Computed values

r2SCAN+rVV10 with HSE06 band edges run on Pnma PdGe(111) on I-42d AgAlSe2(110) (remark: this method failed a lab check: a barrier's change between two metals on one substrate) finished: electron injection barrier = 0.949 eV, hole injection barrier = 1.36 eV
r2SCAN+rVV10 run on Cu(001) on GeO2(110) (rutile structure) (remark: this method failed a lab check: a work of adhesion's change between two substrates) finished: ideal work of separation (W_sep) = 1.54 J/m^2, work of adhesion (capped at twice the metal surface energy) = 1.54 J/m^2, Young contact angle θY = 104 degrees
DD-RSH-CAM run on ScF3 (space group Pm-3m) finished: computed bandgap difference (lowest direct − fundamental, DD-RSH-CAM) = 0.48 eV
HSE06+SOC run on junction between InAsP (56.25% P) and InAlP (87.5% In), strained to GaP0.25Sb0.75 (001) finished: conduction band discontinuity ΔEc (positive if higher in In0.875Al0.125P) = 0.369 eV, valence band discontinuity ΔEv (positive if higher in InAs0.4375P0.5625) = 0.206 eV, computed energy gap of InAs0.4375P0.5625 = 0.886 eV, computed energy gap of In0.875Al0.125P = 1.46 eV
r2SCAN+rVV10 run on HfSi(210) [Pnma] covered by Ru(10-11) [P6_3/mmc] finished: separation work = 5.07 J/m^2, d_min (film–substrate) = 2.38 Å, contact potential difference = 0.834 eV
r2SCAN+rVV10 with HSE06 band edges run on BaAl2O4(0001) [P6_322] grown on Mg4Nb2O9(0001) [P-3c1] finished: valence band discontinuity ΔEv (positive if higher in BaAl2O4) = 0.224 eV, conduction band discontinuity ΔEc (positive if higher in BaAl2O4) = 0.613 eV
r2SCAN+rVV10 with HSE06 band edges run on ZrNi3(10-10) [P6_3/mmc] on BaZrN2(001) [P4/nmm] (remark: this method failed a lab check: a barrier's change between two metals on one substrate) finished: electron injection barrier = 0.0818 eV, hole injection barrier = 1.90 eV
r2SCAN meta-GGA run on Mg electrode on SiO2 (remark: a learned potential made the glass) finished: EWF = 3.36 eV, electrode work function (WF) after interface cleavage = 3.58 eV
HSE06+SOC run on junction between InGaSb (43.75% In) and In0.125Al0.75Ga0.125Sb, strained to GaSb (001) finished: conduction band discontinuity ΔEc (positive if higher in In0.125Al0.75Ga0.125Sb) = 0.552 eV, valence band discontinuity ΔEv (positive if higher in In0.4375Ga0.5625Sb) = 0.410 eV, computed energy gap of In0.4375Ga0.5625Sb = 0.326 eV, computed energy gap of In0.125Al0.75Ga0.125Sb = 1.29 eV
r2SCAN+rVV10 run on CaO(100) [Fm-3m] covered by CuBS2(110) [I-42d] finished: separation work = 0.339 J/m^2, d_min (film–substrate) = 2.89 Å, interface dipole = 0.180 eV
r2SCAN+rVV10 run on Ia-3 Mg3P2(110) on F-43m AlAs(110) finished: separation work = 0.892 J/m^2, d_min (film–substrate) = 2.36 Å, interface dipole = -1.05 eV
r2SCAN+rVV10 with HSE06 band edges run on Fm-3m TiN(100) on P21/c La2SiO5(010) (remark: this method failed a lab check: a barrier's change between two metals on one substrate) finished: electron injection barrier = 1.40 eV, hole injection barrier = 4.84 eV
r2SCAN+rVV10 with HSE06 band edges run on 2D heterostructure SnSb2Te4/GaSe finished: conduction band discontinuity ΔEc (positive if higher in SnSb2Te4) = -1.06 eV
r2SCAN+rVV10 run on CdSe(110) [F-43m] covered by Te(10-10) [P3_121], lattice match 2 finished: separation work = 0.224 J/m^2, d_min (film–substrate) = 3.20 Å, interface dipole = -0.217 eV
r2SCAN meta-GGA run on Ru/ZnS(110) Schottky contact finished: areal energy density of the interface = 1.86 J/m^2
r2SCAN+rVV10 with HSE06 band edges run on Mg2Ge(110) [Fm-3m] grown on CdSe(110) [F-43m], lattice match 2 finished: valence band discontinuity ΔEv (positive if higher in Mg2Ge) = 1.57 eV, conduction band discontinuity ΔEc (positive if higher in Mg2Ge) = 0.601 eV
r2SCAN+rVV10 with HSE06 band edges run on BaSi2O5(100) [Pnma] grown on Si(100) [Fd-3m], lattice match 2 finished: valence band discontinuity ΔEv (positive if higher in BaSi2O5) = -4.54 eV, conduction band discontinuity ΔEc (positive if higher in BaSi2O5) = 1.02 eV
r2SCAN+rVV10 with HSE06 band edges run on Ni3P(110) [I-4] on TiPtSn(110) [F-43m] (remark: this method failed a lab check: a barrier's change between two metals on one substrate) finished: electron injection barrier = 0.817 eV, hole injection barrier = 0.389 eV
r2SCAN+rVV10 run on I4/m Ta4N5(001) on F-43m CdTe(110) finished: d_min (film–substrate) = 2.85 Å, interface dipole = -1.67 eV
r2SCAN+rVV10 run on Ti5Te4(110) [I4/m] covered by Sn(100) [I4_1/amd], lattice match 2 finished: separation work = 0.775 J/m^2, d_min (film–substrate) = 2.94 Å, contact potential difference = 0.121 eV
r2SCAN meta-GGA run on Zn3Al2Te6 (space group R3) finished: modulus of rigidity (G) = 21 GPa, tensile modulus = 53 GPa
r2SCAN+rVV10 run on IrO2(110)/1L-ZrSe3 junction (remark: the sheet didn't stay whole) finished: unrelaxed W_sep = 0.968 J/m^2, out-of-plane spacing between the 2D layer and the electrode = 2.00 Å, contact work function = 6.03 eV, sheet-induced vacuum level shift = -1.11 eV
r2SCAN+rVV10 run on Pm-3m YZn(110) on Pnma SrCO3(001), fit 4 (remark: this method failed a lab check: work of separation) finished: separation work = 0.953 J/m^2
HSE06 with r2SCAN's spin-orbit shift run on YOI on BiTeBr finished: computed energy gap of BiTeBr = 1.41 eV, computed energy gap of YOI = 4.44 eV
r2SCAN+rVV10 run on I4/mmm TiAl3(101) on P-4m2 HgCdTe2(001) [zincblende (100)] (remark: this method failed a lab check: work of separation) finished: separation work = 1.44 J/m^2
HSE06+SOC run on junction between AlGaN (18.75% Al) and AlGaN (75% Al), strained to GaN (0001) (remark: this method failed a lab check: barrier for holes) finished: valence band discontinuity ΔEv (positive if higher in Al0.1875Ga0.8125N) = 0.278 eV
r2SCAN meta-GGA run on TaNi2Al5 (space group I4/mmm) finished: magnetic moment per atom = 0.00 Bohr magnetons per atom
a dielectric-dependent hybrid+SOC run on junction between β-Ga2O3 and β-(Al0.375Ga0.625)2O3, strained to β-(Al0.375Ga0.625)2O3 (010) finished: conduction band discontinuity ΔEc (positive if higher in β-(Al0.375Ga0.625)2O3) = 0.800 eV, computed energy gap of β-Ga2O3 = 5.20 eV, computed energy gap of β-(Al0.375Ga0.625)2O3 = 5.97 eV
r2SCAN+rVV10 run on Pca21 Bi2MoO6(100) on F-43m ZnSe(110) finished: separation work = 0.623 J/m^2, d_min (film–substrate) = 1.98 Å, interface dipole = -0.297 eV
r2SCAN+rVV10 with HSE06 band edges run on Co(0001) on TiO2(101) (rutile structure) finished: electron injection barrier = 0.477 eV
r2SCAN+rVV10 with HSE06 band edges run on CrSb(10-11) [P6_3/mmc] on K2PtS2(011) [Immm] (remark: this method failed a lab check: a barrier's change between two metals on one substrate) finished: electron injection barrier = 0.770 eV, hole injection barrier = 1.63 eV
r2SCAN+rVV10 with HSE06 band edges run on P-4m2 AlInP2(112) [zincblende (110)] on I-42d CuGaS2(101), fit 2 finished: valence band discontinuity ΔEv (positive if higher in AlInP2) = -0.0993 eV, conduction band discontinuity ΔEc (positive if higher in AlInP2) = -0.0961 eV